Simulation summary

Task: estimate the r2SCAN result for Na2CdZn3AlGaO8 [P1].
Answer: B0 113 GPa